## lithium palladium sulfide Li2PdS2 (Cmc21, no. 36)
PBEsol results
atomic volume: 15.8 A^3/atom

## Ti-Ni-Zn compound Ti2NiZn5 (I4/mmm, no. 139), -1% biaxial strain in the (110) plane
HSE06 results
atomic volume: 14.1 A^3/atom